Calculations on CH3 adsorbed on Si-terminated NiSi2(111) precovered with 15.6 Ni per nm² (slab cell with a surface area of 1.15 nm²) with rev-vdW-DF2 (remark: this method missed its lab check on clean surfaces) yield an E_ads (negative if bound) of -1.81 eV and a coverage-induced change in adsorption energy from the clean surface (positive if weaker) of 0.89 eV.
With r²SCAN on HSE06 geometries, we obtain for the Ge_Ga-O_i associate in beta-Ga2O3 (C2/m, No. 12) (charge 0, spin 1/2, on the Ga site with 4 O at a mean 1.84 Å, about C1 symmetry, nucleus: Ge with 5 O at 1.79 to 1.88 Å, part of the defect, 1.88 Å from the atom with the most spin) (remark: this charge is never the stable one) an e²qQ/h of ⁷³Ge of -22.2 MHz and a N↑ − N↓ in the atom's Voronoi cell of -0.002 electrons.
With ωB97M-V/SMD//B3LYP-D4 with no outer waters, we obtain for the aqueous conversion of [Ce(NO3)(H2O)8]³⁺ (tricapped trigonal prismatic, singlet, ligand bound by 1 O) to [Ce(NO3)(H2O)7]³⁺ (capped square antiprismatic, singlet, ligand bound by 2 O) (balanced by liquid water; ligand, in any protonation state: nitrate) (remark: not checked against measurements) a standard Gibbs free energy change at 25 °C of -15.6 kJ/mol.
Calculations on the etch step (*O)SiF3 + HF(g) → *OH + SiF4(g) (HF breaking the last Si-O back bond; once the site has reacted with 2 HF) on amorphous SiO2 with 4.1 OH per nm² (at a site where one Si atom starts bonded to F at 1.56, F at 1.57, F at 1.57, O at 1.60 Å, 1.45 nm² cell) with r²SCAN+rVV10 (remark: one patch of a glass that a learned potential made; one site of one small amorphous model; the surface is metastable, as it has a lower form) yield a ΔZPE of adsorption before reaction of 0.08 eV.
Calculations on vacancy-mediated migration of La in HfC (Fm-3m, No. 225) (Hf-site species + V_Hf pair, chemical-potential range cut off by elemental precipitation or spontaneous vacancies, stability against other compounds not imposed) with optB86b-vdW on r²SCAN geometries (remark: the same calculation in r2SCAN missed its lab check; an upper bound; a lower path may be missing; diffusion in real samples may be far faster) yield a Hf-rich activation energy for diffusion via equilibrium vacancies of 10.73 eV and a C-rich activation energy for diffusion via equilibrium vacancies of 9.31 eV.
Calculations on the surface reaction H2O(ads) + I(ads) → HI(ads) + OH(ads) on Co/Si-terminated CoSi2(110) with optB88-vdW//rev-vdW-DF2 (remark: the same calculation in rev-vdW-DF2 missed its lab check) yield a barrier height from the separately adsorbed reactants of 0.55 eV.
Calculations on the vapor-phase exchange reaction of Ir(CH2CHCH2)(CO)3 with SiH3N(CH3)2 yielding Ir(N(CH3)2)(CO)3 and SiH3CH2CHCH2 with ωB97M-V//ωB97X-D3(BJ) yield a ratio of the Eckart tunneling-corrected to the uncorrected rate constant for the highest TS at 100 °C of 1, a ratio of the Eckart tunneling-corrected to the uncorrected rate constant for the highest TS at 200 °C of 1, a ratio of the Eckart tunneling-corrected to the uncorrected rate constant for the highest TS at 300 °C of 1 and a ratio of the Eckart tunneling-corrected to the uncorrected rate constant for the highest TS at 400 °C of 1.
With r²SCAN+rVV10, we obtain for 1T-PtS2 (monolayer, free-standing), defect: N adatom (remark: the same atoms are lower as another defect; not checked against measurements) a formation energy of the neutral defect relative to gas-phase N2 of 2.53 eV.
Calculations on the abstraction SiCl4(g) + GeH3(g) → SiCl3(g) + GeH3Cl(g) with r²SCAN-D4//ωB97X-D3(BJ) (remark: the same calculation in ωB97M-V missed its lab check on activation energies) yield an enthalpy barrier at 298 K with respect to the free reactants on the doublet potential energy surface of 60.7 kJ/mol.
With r²SCAN+rVV10, we obtain for the etch step (*Si)2(*SiH)SiH + CF3(g) → (*Si)2(*SiH)Si• + CHF3(g) (CF3• taking H) on Si(100)-(2×1):H with one H per dimer atom (A_cell = 1.18 nm²) (remark: this method missed its lab check on barriers; semilocal DFT tends to lower or remove radicals' barriers) an E(TS) − E(adsorbed reactants) of 0.04 eV, an energy of the transition state with respect to the infinitely separated reactants of -0.12 eV, a reverse barrier from the adsorbed products of 1.21 eV and an overall activation energy (maximum energy rise from any state to any later state, desorption included) of 0.21 eV.
Calculations on Al(CH3)3* → Al(CH3)2* + CH3* on Rh(100) with RPBE//rev-vdW-DF2 (remark: it probably has a faster way to split) yield an activation energy from the adsorbed reactant of 0.00 eV and an energy of the activated complex relative to the reactant in the gas phase of -0.78 eV.
Calculations on an N dangling bond (backed by two Si) near the interface of nitrided SiO2 on Si0.75Ge0.25(110) strained to Si (0.3 Å into the amorphous SiO2 from interface 2, total charge 0, reaction: N-H + H′2 → N-H′ + HH′) with r²SCAN + transition-state theory with a kT/h prefactor (remark: one path at one site in one model; the same calculation in HSE06 missed its lab check) yield a log10 of the forward rate constant (s⁻¹) from the ZPE-corrected barrier at 125 °C of -27.1, a log10 of the forward rate constant (s⁻¹) from the ZPE-corrected barrier at 400 °C of -10.5, a log10 k_−1 (k_−1 in s⁻¹, reverse step, ZPE-corrected) at 125 °C of -27.1 and a log10 k_−1 (k_−1 in s⁻¹, reverse step, ZPE-corrected) at 400 °C of -10.5.
Calculations on gaseous PtMe3(NH2)⁻ (doublet, anion of: amidotrimethylplatinum) with ωB97X-D3(BJ) yield a largest ∠C–Pt–N of 166 degrees.
Calculations on an M-phase (P21/c) Hf0.5Zr0.5O2 (110) film with 8 layers of metal ions and vacuum on both sides (cations ordered in alternating Hf and Zr planes, 3 NH3 per surface, in-plane cell area 38 Å²) with r²SCAN+rVV10 (remark: not checked against measurements; some molecules are loosely bound and turn easily; sensitive to the arrangement of H) yield a vertical distance from cation layer 7 to cation layer 8, counted from the face where the vacuum level is higher of 1.440 Å.
Calculations on the O_F-Y_Ca associate in fluorite CaF2 (charge 0, C3v symmetry, local vibrational mode: the highest of 2, mainly a stretch of Y-O) with DFT (r2SCAN) yield a harmonic ¹⁶O → ¹⁸O isotope shift for the defect O atom of -25.2 1/cm.
Calculations on the gas-phase ion-pair formation e⁻ + GeMe3(NiPr2) → GeMe3⁻ + NiPr2⁺ (rearranged) + e⁻ with r²SCAN-D4//ωB97X-D3(BJ) (remark: not checked against measurements) yield a reaction threshold energy from thermochemistry at 0 K of 6.40 eV.
Calculations on perovskite CaTiO3 with 4 Ba for Ca and 4 Zr for Ti in 8 formula units (one quasi-random cell, stress-free, space group P1, pseudocubic axes a ≤ b ≤ c) with PBEsol on r²SCAN+rVV10 geometries (remark: not checked against measurements) yield a mean Born dynamical charge of calcium in the a direction of 2.56 e, a ⟨Z*_bb⟩ of Ca of 2.58 e, an average c-axis Born charge of calcium of 2.51 e, a mean Born dynamical charge of barium in the a direction of 2.69 e, a ⟨Z*_bb⟩ of Ba of 2.71 e and an average c-axis Born charge of barium of 2.84 e.
With RPBE on rescaled rev-vdW-DF2 geometries, we obtain for Al-terminated γ-TiAl(110) with subsurface interstitial N (indices of the four-atom cell, 1.5 N atoms/nm², most stable site up to 2.15 Å deep) (remark: the same calculation in rev-vdW-DF2 missed its lab check on pure metals) an energy change on absorbing one nitrogen atom from NH3 gas, leaving 3/2 H2 in the gas phase (negative if energy is released) of -0.87 eV and an E − E(N on surface) of -0.14 eV.
Calculations on Ru_i in zeta-Nb2O5 with hybrid DFT (HSE06) (remark: a lower state may be missing; less sure for a partly filled d or f shell; a charge may not be stable; an unsure finite-size correction; the carriers may be the host's own; the host's gap is unsure; this method missed its lab check) yield a transition level ε(6+/5+) measured from the VBM of 0.19 eV.
With DD-PBE0 on HSE06 geometries, we obtain for the C_O-Si_Zr associate in monoclinic ZrO2 (charge -1, spin 1/2, on the O site with 4 Zr at a mean 2.21 Å, about C1 symmetry, nucleus: Zr with 6 O at 2.04 to 2.30 Å and 1 C at 2.38 Å, 2.38 Å from the atom with the most spin) (remark: this charge is never the stable one; the isotropic part is numerically unsure by about 3 MHz; the isotropic part lacks core polarization) an a_iso(⁹¹Zr) of -60.2 MHz.
With ωB97M-V/SMD//B3LYP-D4, we obtain for Si-C scission of Si(OH)3-C6H5 by undissociated HF in water, modelling a low-k film before or after plasma exposure (1 M etchant, +3 explicit H2O, direct reaction, no adduct formed) (remark: this method missed its lab check; the change with temperature is unreliable) an activation free energy at 80 °C (largest rise from the reactants or any earlier minimum) of 136.2 kJ/mol and a base-10 logarithm of the per-bond Eyring rate in s⁻¹ at 80 °C and an etchant concentration of 1 mol L⁻¹ of -7.3.
With HSE06 ΔSCF, we obtain for a Ga atom (bonded to 3 N at 1.94 to 1.97 Å; 1.9 Å from the defect's centre; 4.0 Å into the GaN from the interface at the N face (000-1) of GaN) at an N vacancy (charge +1; 3.3 Å into the GaN from the interface at the N face (000-1) of GaN) in a stack of Si3N4 on the polar faces of GaN (remark: atoms' shifts narrowly missed their lab check; one small model of the interface) a Ga 2p core-level shift (CLS) from the mean binding energy inside the GaN in the absence of the defect of 0.50 eV.
Calculations on an additional H atom in a-Ti47N33O20 (one simulation box, in the deepest energy well, surrounded by Ti at 2.00, 2.00, 2.02 and 2.40 Å) with DFT (r2SCAN) (remark: a learned potential made the glass) yield a H vibrational frequency (frozen host, lowest of three modes) of 755 1/cm, a vibrational wavenumber of H in the frozen host (intermediate of three modes) of 958 1/cm and a frequency of the highest of three localized H vibrations with the host held fixed of 1205 1/cm.
Calculations on an O atom (bonded to 1 In and 2 Ga; 3.45 Å from the defect) at an O vacancy holding one H (charge +1; as H on metal; the missing O was bonded to 1 In, 2 Ga and 1 Zn; nearest metals Ga at 1.8 Å, Zn at 2.1 Å, Ga at 2.3 Å, In at 2.4 Å and Ga at 3.5 Å) in amorphous multicomponent oxide with In, Ga and Zn cations in a mole ratio of 1:4:1 with HSE06 on r²SCAN geometries (remark: such values missed their lab check; a learned potential made the glass) yield a ¹⁷O quadrupolar coupling constant C_Q of 5.45 MHz.
With rev-vdW-DF2, we obtain for the band of the Si-H stretch of SiH3 bonded to O (the highest in wavenumber of 3 such; one mode per cell) at the reacting site before the step O-H* + O-SiH3* → (O)2SiH2* + H2 (earlier: SiH3(NiPr2) binds at O-H and loses NiPr2 as HNiPr2) on a-InGaZnO4 with 6.9 surface OH sites per nm² (1.2 nm² per periodic cell) (remark: not checked against measurements; one small patch, and a learned potential made the glass) an IR intensity per cell with the field normal to the surface of 35 km/mol.
Calculations on the reaction O-H* + AlCl3 → O-AlCl2* + HCl (first ligand exchange) on chlorinated α-Al2O3(0001) (terminal Cl density 5.1 nm⁻², bridging OH density 5.1 nm⁻²) (A_cell = 1.37 nm²) with r²SCAN+rVV10 yield a reaction-induced change in the cell's outward surface dipole, with any gaseous byproduct removed, relative to the surface before the step of 0.18 e Å.
With rev-vdW-DF2//r²SCAN+rVV10, we obtain for the reaction Al* + 3 F* + 2 H2O(g) → Al vacancy + AlF(OH)2(g) + 2 HF(g) at a top Al atom (originally bonded to 6 F) on six-coordinate site of α-AlF3(01-12) (1.92 nm² slab cell) (remark: r2SCAN+rVV10 missed its lab check on which materials etch) a ΔE_overall per atom removed of 5.72 eV.
With transition-state theory with Eckart tunneling on PBE0-D3(BJ)//ωB97X-D3(BJ), we obtain for WO2Cl2 + SiH(CH3)3 → WH(O)2Cl + SiCl(CH3)3 (gas-phase ligand exchange) (remark: not checked against measurements) a log₁₀[k_∞(100 °C)/(cm³ molec⁻¹ s⁻¹)] of -24.5, a log₁₀[k_∞(200 °C)/(cm³ molec⁻¹ s⁻¹)] of -22.5, a log₁₀[k_∞(300 °C)/(cm³ molec⁻¹ s⁻¹)] of -21.2 and a log₁₀[k_∞(400 °C)/(cm³ molec⁻¹ s⁻¹)] of -20.2.
Calculations on a single Re adatom on Fe(100) with transition-state theory on r²SCAN+rVV10 with RPBE's prefactor (remark: this method missed its lab check on barriers; the prefactor is assumed, and may be tenfold off) yield a surface exchange rate per path for the adatom at 25 °C of 0.024 s⁻¹, a surface exchange rate per path for the adatom at 100 °C of 15 s⁻¹, a surface exchange rate per path for the adatom at 250 °C of 21000 s⁻¹ and a surface exchange rate per path for the adatom at 400 °C of 1.2e+06 s⁻¹.
Calculations on TS2 (aqueous Si–Ge cleavage by NH2O⁻, SiH(OH)2-GeH3 cluster model of SiGe) (3 further explicit waters, etchant at 1 mol/L, associative path; at this point: Si-Ge breaks) with B3LYP-D4/C-PCM yield a Si-Ge bond distance (bond to the leaving group) of 2.785 Å and a magnitude of the imaginary vibrational frequency of 68 1/cm.
Calculations on the aqueous cleavage of the Ge-O bond of Ge(OH)3-OSiH3 (a cluster model of SiGe's oxide) by oxalic acid (3 further explicit waters, etchant at 1 mol/L, associative path) with ωB97M-V/SMD//B3LYP-D4 (remark: this method missed its lab check) yield an activation free energy at 25 °C (largest rise from the reactants or any earlier minimum) of 50.3 kJ/mol, a base-10 logarithm of the per-bond Eyring rate in s⁻¹ at 25 °C and an etchant concentration of 1 mol L⁻¹ of 4.0 and a log_10 of the second-order transition-state theory rate constant per bond in M⁻¹ s⁻¹ (25 °C, dilute limit) of 4.0.
With rev-vdW-DF2, we obtain for an isolated Pd adatom on the clean (010) surface of NiSi (space group Pnma, shortest axis b) (remark: the same calculation in r2SCAN+rVV10 missed its lab check on barriers; the thin slab distorts; the surface is metastable, as it has a lower form) an activation energy for surface diffusion by hopping, second-lowest-barrier direction of 1.639 eV.